{"formula": "transition state for formation of Ti(SiH3)F3 and HF from TiF4 and SiH4 by homogeneous vapor-phase silylation", "case": "singlet path", "xc": "ωB97X-D3(BJ)", "incipient H–F bond distance [Å]": 1.11, "Mayer bond order of the incipient H···F bond": 0.51}
{"formula": "cubic dysprosium(III) oxide", "case": "Mo incorporated on the Dy sublattice (Mo_Dy), on the 8a site with 6 O neighbours at a mean 2.28 Å", "xc": "G0W0@r²SCAN + r²SCAN relaxation energies", "remark": "less sure for a partly filled d or f shell; the host's gap may be too narrow; not converged with the cell's size; not checked against measurements", "trap level Et − Ev (3+/2+) [eV]": 2.04}
{"formula": "H2 dissociation (H2* → 2 H*) on Ru(10-15) with 2.4 preadsorbed Cp ligands per nm²", "case": "1.69 nm² cell", "xc": "RPBE//rev-vdW-DF2", "remark": "the search may have missed a lower arrangement of the layer", "Ea from the adsorbed reactant [eV]": 0.01, "reverse barrier height, Eb,rev, from products at infinite separation on the surface [eV]": 0.58, "transition-state level on the energy profile, with the gas-phase reactant as zero [eV]": -0.22}
{"formula": "the aqueous oxidation of the Ge-S bond of GeH2(OH)-SGeH3 (a cluster model of GeS2) by Br2", "case": "3 further explicit waters, etchant at 1 mol/L, multistep oxidation", "xc": "ωB97M-V/SMD//B3LYP-D4", "remark": "this method missed its lab check; the change with temperature is unreliable; the vibrations don't confirm a saddle; B3LYP-D4 and ωB97M-V disagree, so the saddle may be misplaced", "free energy of activation ΔG_act (80 °C, max. rise from reactants or any prior minimum) [kJ/mol]": 42.4, "decadic logarithm of the Eyring–Polanyi rate per bond in s⁻¹ at 80 °C with etchant at 1 mol dm⁻³": 6.6}
{"formula": "molybdenum monocarbide", "sg": "P-6m2", "case": "neutral C vacancy (V_C)", "xc": "DFT (r2SCAN)", "remark": "not checked against measurements", "formation energy with μC = μC(diamond) [eV]": 2.10}
{"formula": "methylated a-SiO2 representing SiOCH, with surface densities of 2.8 nm⁻² for Si-CH3 and 1.4 nm⁻² for OH", "case": "tetrakis(dimethylamido)molybdenum adsorbed, 1.45 nm² cell, gas at 10 Pa", "xc": "transition-state theory on rev-vdW-DF2//r²SCAN+rVV10", "remark": "not checked against measurements; one patch of a glass that a learned potential made; the slab may have a lower form", "log10 θeq of the intact molecule at 250 °C, neglecting reactions": -7.0}
{"formula": "zinc", "sg": "P63/mmc", "case": "(0001) facet, 19.7 Å slab, relaxed in the 1×1 cell, cut between atomic planes 2.46 Å apart, for the Zn atom 2.45 Å below the outermost atom", "xc": "DFT (r2SCAN)", "out-of-plane displacement Δz from the bulk site (positive outward) [Å]": -0.13, "magnitude of the lateral shift from the unrelaxed bulk position [Å]": 0.00, "Bader effective charge Q [e]": -0.02, "minimum Zn-Zn distance [Å]": 2.608}
{"formula": "zirconium", "sg": "P63/mmc", "case": "migration of the Cu interstitial", "xc": "DFT (r2SCAN)", "remark": "this method missed its lab check; a lower path may be missing", "energy of the highest transition state relative to the substitutional impurity [eV]": 1.22}
{"formula": "InGaZnO4 (amorphous)", "case": "O atom (neighbours Ga at 1.79 Å (which has 4 O), In at 2.05 Å (5 O), Zn at 2.09 Å (5 O)), defect-free, quenched sample 1, 1 eV broadening, energy scale calibrated to ZnO's measured peak", "xc": "r²SCAN with half a core hole", "remark": "not checked against measurements; a learned potential made the glass", "O K-edge absorption intensity at the top of peak 1 of 3 (as a cross section) [Mb]": 1.05, "σ_peak (O K-edge, 2nd of 3 peaks) [Mb]": 0.93, "σ_abs at the 3rd of 3 O K-edge peaks [Mb]": 0.48}
{"formula": "amorphous oxide with a metal composition of In:Ga:Zn = 1:1:2", "case": "H atom (neighbours Zn at 1.64 Å (which has 3 O), Zn at 1.85 Å (4 O); nearest O at 2.53 and 2.61 Å) at interstitial H (charge -1; as H on metal; nearest metals Zn at 1.6 Å, Zn at 1.9 Å, Zn at 2.6 Å, Ga at 2.8 Å and Zn at 3.2 Å)", "xc": "DFT (r2SCAN)", "remark": "such values missed their lab check, which had only other elements; a learned potential made the glass; usually not the lowest form at this charge", "²H quadrupole coupling C_Q (eQV_zz/h) [MHz]": 0.044, "EFG asymmetry parameter η": 0.72}
{"formula": "defective monoclinic Hf0.75Zr0.25O2 (P21/c) containing non-charge-compensated O vacancies, 4.69% of O sites", "case": "stress-free, one quasi-random Hf24Zr8O61 cell", "xc": "DFT-LDA", "remark": "not checked against measurements", "total energy relative to the ferroelectric orthorhombic phase (Pca21) [meV per formula unit]": -33.3}
{"formula": "molybdenum", "sg": "Im-3m", "case": "averaged over orientations, single crystal with fully diffuse surfaces", "xc": "PBEsol + a Boltzmann size-effect model", "remark": "not checked against measurements", "resistivity of a 5 nm wide square wire at 295 K [μΩ·cm]": 16.8, "resistivity of a 10 nm wide square wire at 295 K [μΩ·cm]": 11.0, "resistivity of a 20 nm wide square wire at 295 K [μΩ·cm]": 8.04, "resistivity of a 50 nm wide square wire at 295 K [μΩ·cm]": 6.26}
{"formula": "fluorine incorporated in place of oxygen in an amorphous Ga-Zn-O network (Ga-to-Zn ratio of 1 to 5)", "case": "at an O site originally bonded to Ga at 1.82 Å, Ga at 1.84 Å, Zn at 1.98 Å", "xc": "DD-PBE0", "remark": "a learned potential made the glass; not checked against measurements; one site in one model", "O-vacancy filling reaction energy vs. ½F2 (q_empty = 0, q_filled = +1, EF at CBM, favorable below zero) [eV]": -3.76, "O-vacancy filling reaction energy vs. ½F2 (q_empty = +2, q_filled = +1, EF at CBM, favorable below zero) [eV]": -4.92}
{"formula": "gas-phase dissociative electron attachment e⁻ + SnEt2Cl2 → SnEt2Cl + Cl⁻", "xc": "r²SCAN-D4//ωB97X-D3(BJ)", "remark": "not checked against measurements", "thermochemical threshold at 0 K [eV]": 0.43}
{"formula": "amorphous ZrSiO4", "case": "reaction Zr-O + H2O → Zr-OH + H-O of one molecule with one Zr-O bond, at one 2.23 Å bond picked as typical, with the attacked Zr bonded to 7 O, and the leaving O to 4 Zr at angles of 97°, 109° and 140° to the bond", "xc": "rev-vdW-DF2 on r²SCAN+rVV10 geometries", "remark": "not checked against measurements; a learned potential made the glass; other bonds change too; the search is unsure in glasses with a metal", "insertion energy of the intact molecule from the gas phase to a site beside the bond in the empty glass [eV]": -0.53}
{"formula": "the reaction CH2CHCH* → CHCHCH* + H* on Ni-terminated δ-Ni2Si(100) (axes b < a < c)", "xc": "rev-vdW-DF2", "remark": "this method missed its lab check", "Ea from the adsorbed reactant [eV]": 0.55}
{"formula": "bare copper(111)", "case": "reaction Si2Cl6 → Si(SiCl3)Cl2* + Cl* at a full inhibitor layer of butanethiol (bound by BuSH → C4H9S* + ½ H2; 6.1 per nm²), less one molecule per cell,, 1.48 nm² cell", "xc": "r²SCAN+rVV10", "net Bader charge of the reacting Cu atom at the TS [e]": 0.06, "net Bader charge of the reacting Si atom at the TS [e]": 1.91, "net Bader charge of the reacting Cl atom at the TS [e]": -0.71}
{"formula": "the gas-phase dissociative ionization e⁻ + Ru(acac)2(CO)2 → Ru(acac)2(CO)⁺ + CO + 2 e⁻", "case": "acac: acetylacetonato", "xc": "ωB97M-V//ωB97X-D3(BJ)", "remark": "not checked against measurements", "thermochemical threshold at 0 K [eV]": 8.56}
{"formula": "polar orthorhombic (Pca21) Hf0.5Zr0.5O2 with Ga on 6.25% of the cation sites and compensating vacancies on 1.56% of the O sites", "case": "(001) film at +1% biaxial strain, one quasi-random Hf15Zr15Ga2O63 cell, single domain, axis 1 the long one and 3 along the polarization as counted from fluorite", "xc": "DFT-LDA", "remark": "not checked against measurements", "piezoelectric tensor component e33 [C/m2]": -1.58, "piezoelectric tensor component e31 [C/m2]": -1.42, "piezoelectric tensor component e32 [C/m2]": -1.50, "piezoelectric tensor component e15 [C/m2]": -0.27, "piezoelectric tensor component e24 [C/m2]": 0.90}
{"formula": "deprotonation of [Ru(NH3)4(H2O)2]²⁺ in water to give [Ru(NH3)4(OH)(H2O)]⁺ and H⁺", "xc": "r²SCAN-D4/SMD//B3LYP-D4 with 12 explicit outer waters", "remark": "the same calculation in ωB97M-V/SMD missed its lab check; the method's mean absolute error on like measurements is 2.6 log units", "pKa value at 25 °C": 6.0}
{"formula": "single gas-phase pair of neutral Zr and Sb atoms", "case": "lowest electronic state found, spin-unrestricted", "xc": "scalar-relativistic MP2", "remark": "less sure, as one determinant describes the pair poorly; unlike r2SCAN's", "twice the total spin projection (2S_z) at 1.8 Å": 1}
{"formula": "ordered Sc0.125Al0.875N", "sg": "Cm", "case": "Si incorporated on the Al sublattice (Si_Al), an ordered alloy, on the 4b site with 4 N neighbours at a mean 1.89 Å", "xc": "hybrid DFT (HSE06)", "remark": "a lower state may be missing; a charge may not be stable; the host's gap may be too narrow; this method missed its lab check", "trap level Et − Ev (1+/0) [eV]": 5.16, "trap depth Ec − Et (1+/0) [eV]": 0.22, "trap level Et − Ev (0/1-) [eV]": 5.24, "trap depth Ec − Et (0/1-) [eV]": 0.14}
{"formula": "(110) face of silicon in which every outermost atom carries one hydrogen atom", "case": "reaction Si-H* + PH2(tBu) → Si-PH2* + isobutane (PH2(tBu) = (tert-butyl)phosphine), 1.25 nm² cell", "xc": "rev-vdW-DF2//r²SCAN+rVV10", "remark": "r2SCAN+rVV10 missed its lab check on barriers; from a constrained structure, not a true saddle", "reaction barrier from the adsorbed state [eV]": 3.36, "transition-state level, with the zero of energy at the separated reactants [eV]": 3.05}
{"formula": "ordered Hf0.5Zr0.5O2", "sg": "Pc", "case": "Si incorporated on the Hf sublattice (Si_Hf), polar orthorhombic phase, Hf and Zr in alternate (001) planes, charge -1, spin 1/2, about C1 symmetry, nucleus: O with 2 Zr at 2.06 to 2.14 Å and 1 Hf at 2.09 Å, 2.8 Å from the atom with the most spin", "xc": "DD-PBE0 on HSE06 geometries", "Fermi contact hyperfine coupling a_iso of ¹⁷O [MHz]": -24.6, "¹⁷O dipolar hyperfine coupling T (A∥ = a_iso + 2T) [MHz]": -3.51, "nuclear quadrupole coupling constant of ¹⁷O [MHz]": 1.41, "local spin population from Voronoi analysis [electrons]": 0.041}
{"formula": "amorphous In-Ga-Zn oxide (In:Ga:Zn = 1:4:1)", "case": "O atom (bonded to 2 Ga and 1 Zn; 3.51 Å from the defect) at interstitial H (charge -1; as a hydroxyl; nearest metals Ga at 2.4 Å, Ga at 2.4 Å, Ga at 2.4 Å, Ga at 2.5 Å and Ga at 2.8 Å)", "xc": "DFT (r2SCAN)", "remark": "not checked against measurements; a learned potential made the glass; it may ionize in a larger cell; metals trap two of the electrons, and in HSE06 such forms are almost never as stable as charge +1; without the cell's charged background, about 0.2 eV higher per unit of positive charge; with the core hole its sign may differ", "initial-state contribution to the O 1s binding energy shift from the average over O atoms in the defect-free film [eV]": -0.24, "initial-state contribution to the O 1s binding energy shift, referenced to the same atom with no defect present [eV]": 0.11}
{"formula": "gaseous IrClBr3", "case": "name: tribromochloroiridium", "xc": "B2GP-PLYP-D3(BJ)//ωB97X-D3(BJ)", "remark": "a ground state's spin is unsure", "quartet–doublet electronic energy gap (EQ − ED) [eV]": 0.10}
{"formula": "gas-phase dissociation C6H6 → Ph + H", "case": "parent molecule: benzene", "xc": "ωB97M-V//ωB97X-D3(BJ)", "remark": "not checked against measurements", "energy required to break the bond at T = 0 K [eV]": 4.83}
{"formula": "Si–Si bond cleavage in the SiGe cluster model Si(GeH3)2(OH)-SiH3 by F⁻ in aqueous solution", "case": "3 further explicit waters, etchant at 1 mol/L, associative path", "xc": "ωB97M-V/C-PCM//B3LYP-D4", "remark": "this method missed its lab check; in ωB97M-V/SMD it lies below a neighboring minimum, so is no barrier from that side", "G_rel of the 3rd TS (H transfer, T = 25 °C, zero at separated reactants) [kJ/mol]": 46.0}
{"formula": "anatase TiO2 with 2 Gd for Ti and 1 O vacancy in 8 formula units", "case": "lowest arrangement found, stress-free, space group P1", "xc": "HSE06 on r²SCAN+rVV10 geometries", "remark": "not checked against measurements; the anatase cell is probably only metastable; the anatase cell is partly reconstructed; 4f levels left out", "computed electronic band gap [eV]": 4.56}
{"formula": "gaseous Fe(thd)3", "case": "thd: 2,2,6,6-tetramethyl-3,5-heptanedionato", "xc": "PBE0-D3(BJ)", "remark": "a ground state's spin is unsure", "shortest center-to-ligand Fe-O distance [Å]": 1.992, "longest Fe–O coordination distance at the Fe center [Å]": 2.036, "IAO net atomic charge on the central iron atom [e]": 1.84, "Q_Bader of the central Fe [e]": 1.99}
{"formula": "oxygen vacancy (V_O) in the vicinity of the β-Ga2O3(-201)/amorphous Al2O3 interface", "case": "1.1 Å into the amorphous Al2O3 from interface 1, total charge +2, reaction: H in the O vacancy + H on a nearby anion → the vacancy + H2", "xc": "r²SCAN + transition-state theory with a kT/h prefactor", "remark": "one path at one site in one model; the reactants have a lower arrangement; not checked against measurements", "base-10 logarithm of the zero-point-corrected forward rate in s⁻¹ at 125 °C": 9.2, "base-10 logarithm of the zero-point-corrected forward rate in s⁻¹ at 400 °C": 11.0}
{"formula": "amorphous SiBCN with 8 at.% H (Si28B24N54C8H10 model)", "case": "reaction B-N + H2 → B-H + H-N of one molecule with one B-N bond, lowest found in a search over such bonds", "xc": "PBE0-D3(BJ) on r²SCAN+rVV10 geometries", "remark": "barely checked against measurements; the glass is a bond-switching model; this glass's gap and easiest reactions may be those of defects; probably about 0.2 eV too low, to judge by coupled cluster on molecules", "energy of the activated complex relative to the free gas and the bare glass [eV]": 0.63}